Computed values

InBeAs (space group P6_3/mmc, No. 194)
functional: PET-MAD-S 1.6 (machine-learned potential)
lowest optical-branch frequency at the BZ center (negative for an imaginary mode): -28.84 1/cm

WMoO6 (space group P4/mmm)
functional: SevenNet-0 (machine-learned potential)
average volume per atom: 14.3 A^3/atom

hafnium titanate (space group P-4m2, No. 115)
functional: MS2
calculated direct band gap: 2.820 eV

Bi2Sb2S3Te3 (space group Cm, No. 8), under uniaxial strain of +1.5% in the [010] direction, other dimensions fixed
functional: PET-MAD-S 1.6+D3(BJ) (machine-learned potential)
E(ε) − E(0): 1.464 meV per atom
tension-positive uniaxial stress: 1.039 GPa

YHgCr3O8 (space group P6_3mc, No. 186)
functional: PBE+U
unit-cell edge length a: 6.068 Å
c: 10.37 Å

Al2AsP (space group P-4m2)
functional: PBE
lowest optical-branch frequency at the BZ center (negative for an imaginary mode): 122.1 1/cm
mean clamped-ion dielectric constant: 8.743
zero-frequency electronic refractive index (directional average): 2.957

NiCu (space group P-3m1, No. 164), at the lattice parameters of NiPt
functional: LDA
magnetization M: 0.24 μB/atom

AlBP2 (space group R3m)
functional: PBEsol
average volume per atom: 15.9 A^3/atom

Hf3TiO8 (space group P2/m, No. 10), at the lattice parameters of Hf3ZrO8
functional: r2SCAN
average nearest-neighbor distance: 2.063 Å
mean bond length between the Ti site and its 6 nearest neighbours: 2.031 Å

CoCuIn2 (space group P-6m2, No. 187), at a pressure of 12 GPa
functional: SCAN
magnetization M: 0.30 μB/atom

Hg2SSe (space group R3m, No. 160), at the lattice parameters of Cd2SSe
functional: PBE
lowest optical-branch frequency at the BZ center (negative for an imaginary mode): 19.48 1/cm

NbW2MoS5Te3 (space group Pm), -1% biaxial strain in the (001) plane
functional: r²SCAN+D3(BJ)
unit-cell edge length a: 5.704 Å
b: 3.245 Å
c: 13.40 Å
ρ_calc: 7.361 g/cc
average nearest-neighbor distance: 2.491 Å
shortest Nb–neighbor distance in the first coordination shell: 2.400 Å

HfTiS2Se2, 2D sheet, under an in-plane biaxial strain of +0.8%
functional: PET-OMat-S (machine-learned potential)
E(ε) − E(0): 1.274 meV per atom
average in-plane stress (tensile positive): 0.661 N/m

BaCaV2O6 (space group P-6m2, No. 187)
functional: PBEsol
magnetization M: 0.05 μB/atom

Sn2CO6 (space group C2, No. 5)
functional: PBE
average volume per atom: 13.6 A^3/atom

V6PbO15 (space group Cm, No. 8)
functional: PBE+U
average volume per atom: 13.0 A^3/atom

Mg4SnSiO8 (space group P3m1)
functional: MACE-MPA-0 (machine-learned potential)
heat of formation: -2.55 eV atom⁻¹

Sn3GeO4 (space group C2/m, No. 12), at a pressure of 1.5 GPa
functional: rev-vdW-DF2
calculated direct band gap: 1.895 eV

Rb2VPAs (space group Immm, No. 71), at a pressure of 1.5 GPa
functional: PBEsol
calculated Eg: 0.00 eV

K3Na3Cu6As4 (space group Cm, No. 8)
functional: PET-OMat-S (machine-learned potential)
remark: without LO-TO splitting
maximum zone-center phonon frequency (no LO-TO splitting): 287 1/cm

W12Pt2AgAl (space group P2/m)
functional: MACE-MPA-0 (machine-learned potential)
GH: 93.41 GPa
polycrystalline Young's modulus (Hill): 253.7 GPa
Voigt-Reuss-Hill Poisson ratio ν_VRH: 0.358
longitudinal wave velocity of the polycrystalline aggregate: 4.838 km s⁻¹
isotropic aggregate VS: 2.275 km s⁻¹
Debye temperature from elastic constants: 304.4 K

BaMgHfTiO6 (space group F-43m)
functional: MACE-MPA-0+D3(BJ) (machine-learned potential)
heat of formation: -3.10 eV atom⁻¹

MgCoF4 (space group Cmmm, No. 65)
functional: PBEsol+U
average volume per atom: 11.2 A^3/atom

In3P2As (space group P3m1, No. 156), biaxial ε∥ = -1.5%, (0001) plane
functional: GW (G0W0 from PBE)
calculated Eg: 0.86 eV